Computed values

Task: estimate the r²SCAN result for La3Ni2Au (P4/mmm).
Answer: density of states N(E) averaged over approximately E<sub>F</sub> ± 0.2 eV 0.869 states/eV per atom

Q: What does DFT-LDA give for Ta<sub>2</sub>Pb (I4/mmm) (biaxially strained by -3.6% in the (110) plane, cell otherwise fixed)?
A: The density of states N(E) averaged over approximately E<sub>F</sub> ± 0.2 eV is 0.388 states/eV per atom, the average Fermi velocity is 5.351 10⁵ m/s, the strain energy is 70.11 meV per atom and the mean in-plane stress (negative in compression) is -18.02 GPa.

Q: What does mBEEF give for ScPd<sub>5</sub>Sb (P4/mmm) (same cell size and shape as ScPd<sub>5</sub>As)?
A: The density of states N(E) averaged over approximately E<sub>F</sub> ± 0.2 eV is 0.159 states/eV per atom.

Task: estimate the GGA-PBEsol result for MgY<sub>3</sub>O (Pm-3m) (remark: doubtful).
Answer: density of states N(E) averaged over approximately E<sub>F</sub> ± 0.2 eV 0.672 states/eV per atom

Q: What does PBEsol+U give for Lu<sub>2</sub>In (P6<sub>3</sub>/mmc) (same cell size and shape as Y<sub>2</sub>In)?
A: The density of states N(E) averaged over approximately E<sub>F</sub> ± 0.2 eV is 1.141 states/eV per atom.

Task: estimate the r2SCAN+SOC result for CaScCu<sub>2</sub>Pb<sub>2</sub> (P-3m1) (biaxially strained by +1.5% in the (0001) plane, cell otherwise fixed).
Answer: density of states N(E) averaged over approximately E<sub>F</sub> ± 0.2 eV 0.404 states/eV per atom and mean in-plane stress (negative in compression) 2.446 GPa

Q: What does DFT-LDA give for ZrTaC2 (R-3m)?
A: The density of states N(E) averaged over approximately E<sub>F</sub> ± 0.2 eV is 0.282 states/eV per atom and the average Fermi velocity is 7.226 10⁵ m/s.

Q: What does r2SCAN+rVV10 give for Co<sub>2</sub>FeGa (P4/mmm)?
A: The density of states N(E) averaged over approximately E<sub>F</sub> ± 0.2 eV is 0.416 states/eV per atom, the average Fermi velocity is 3.800 10⁵ m/s, the spin polarization near the Fermi level is -8.26 % and the maximum local spin moment is 2.949 μB.

Q: What does HISS give for LaCu<sub>2</sub>Si (R-3m)?
A: The density of states N(E) averaged over approximately E<sub>F</sub> ± 0.2 eV is 0.493 states/eV per atom, the average Fermi velocity is 5.469 10⁵ m/s, the Voigt–Reuss–Hill shear modulus is 43.42 GPa, the VRH Young's modulus is 112.2 GPa, the elastic tensor component C<sub>11</sub> is 186.8 GPa and the elastic tensor component C<sub>12</sub> is 57.27 GPa.

Task: estimate the GGA-PBEsol result for MnFe<sub>2</sub>Ni (P4/mmm) (at a pressure of 2.5 GPa) (remark: doubtful).
Answer: density of states N(E) averaged over approximately E<sub>F</sub> ± 0.2 eV 0.958 states/eV per atom, average Fermi velocity 2.002 10⁵ m/s, spin polarization near the Fermi level -61.14 % and maximum local spin moment 2.557 μB

Q: What does GGA-PBEsol give for Y<sub>2</sub>BiO<sub>2</sub> (I4/mmm) (+4.5% strain along the [100] axis, no transverse cell relaxation)?
A: The density of states N(E) averaged over approximately E<sub>F</sub> ± 0.2 eV is 0.130 states/eV per atom and the applied uniaxial stress (σ > 0 for tension) is 5.562 GPa.

Task: estimate the r²SCAN result for VCuAl (P4/nmm).
Answer: density of states N(E) averaged over approximately E<sub>F</sub> ± 0.2 eV 0.461 states/eV per atom, direction-averaged Drude plasma frequency 4.626 eV, basal-plane Drude plasma energy ħω_p 5.476 eV, intraband plasma frequency ω<sub>p</sub> (E ∥ c) 2.057 eV, direction-averaged ρλ 11.55 10⁻¹⁶ Ω m² and in-plane ρλ product 8.237 10⁻¹⁶ Ω m²

Task: estimate the vdW-DF-cx result for TiFeCoSi (F-43m).
Answer: density of states N(E) averaged over approximately E<sub>F</sub> ± 0.2 eV 0.518 states/eV per atom, average Fermi velocity 2.136 10⁵ m/s, spin polarization near the Fermi level 92.70 % and maximum local spin moment 0.576 μB

Q: What does GGA-PBEsol give for Hf6O (P-31m)?
A: The density of states N(E) averaged over approximately E<sub>F</sub> ± 0.2 eV is 0.537 states/eV per atom.

Q: What does HSE give for CrAgTe<sub>4</sub> (P2/m) (remark: not the ground state)?
A: The density of states N(E) averaged over approximately E<sub>F</sub> ± 0.2 eV is 0.188 states/eV per atom, the spin polarization near the Fermi level is 10.39 % and the maximum local spin moment is 3.402 μB.

Q: What does GGA-PBEsol give for HfPdNi<sub>2</sub>Ge<sub>2</sub> (P4mm) ((001) biaxial strain, ε = +3%)?
A: The density of states N(E) averaged over approximately E<sub>F</sub> ± 0.2 eV is 0.935 states/eV per atom, the direction-averaged Drude plasma frequency is 3.876 eV, the basal-plane Drude plasma energy ħω_p is 4.147 eV, the intraband plasma frequency ω<sub>p</sub> (E ∥ c) is 3.269 eV, the direction-averaged ρλ is 10.11 10⁻¹⁶ Ω m² and the in-plane ρλ product is 9.353 10⁻¹⁶ Ω m².

Task: estimate the GGA-PBEsol result for HfZr<sub>2</sub>N<sub>2</sub> (Immm).
Answer: density of states N(E) averaged over approximately E<sub>F</sub> ± 0.2 eV 0.473 states/eV per atom, Voigt–Reuss–Hill shear modulus 108.4 GPa, VRH Young's modulus 275.8 GPa, direction-averaged Drude plasma frequency 4.154 eV, direction-averaged ρλ 14.45 10⁻¹⁶ Ω m² and VRH Poisson's ratio 0.272

Q: What does HSE give for Ru<sub>3</sub>Ir (P-6m2)?
A: The density of states N(E) averaged over approximately E<sub>F</sub> ± 0.2 eV is 0.629 states/eV per atom and the average Fermi velocity is 7.260 10⁵ m/s.

Q: What does r²SCAN give for Ru<sub>2</sub>Ni (P-3m1)?
A: The density of states N(E) averaged over approximately E<sub>F</sub> ± 0.2 eV is 1.351 states/eV per atom, the average Fermi velocity is 3.764 10⁵ m/s, the direction-averaged Drude plasma frequency is 7.531 eV, the basal-plane Drude plasma energy ħω_p is 8.111 eV, the intraband plasma frequency ω<sub>p</sub> (E ∥ c) is 6.211 eV and the direction-averaged ρλ is 4.370 10⁻¹⁶ Ω m².

Task: estimate the optB86b-vdW result for VSn<sub>2</sub>S<sub>3</sub>Se<sub>3</sub> (R3) (biaxially strained by +2.4% in the (0001) plane, cell otherwise fixed).
Answer: density of states N(E) averaged over approximately E<sub>F</sub> ± 0.2 eV 0.300 states/eV per atom

Q: What does optPBE-vdW give for BaAgGaGe<sub>2</sub> (I-4m2)?
A: The density of states N(E) averaged over approximately E<sub>F</sub> ± 0.2 eV is 0.314 states/eV per atom.

Task: estimate the r2SCAN+SOC result for CaTiZnGa (F-43m) (same cell size and shape as CaScZnGa).
Answer: density of states N(E) averaged over approximately E<sub>F</sub> ± 0.2 eV 0.709 states/eV per atom, maximum local spin moment 1.109 μB and maximum absolute site-resolved orbital moment m<sub>orb</sub> 0.023 μB

Task: estimate the r2SCAN+rVV10 result for V<sub>4</sub>MoAl (P4/mmm).
Answer: density of states N(E) averaged over approximately E<sub>F</sub> ± 0.2 eV 0.783 states/eV per atom

Task: estimate the GGA-PBEsol result for MgTiAuZn (F-43m) (on the lattice of MgZrAuZn).
Answer: density of states N(E) averaged over approximately E<sub>F</sub> ± 0.2 eV 0.583 states/eV per atom and average Fermi velocity 3.692 10⁵ m/s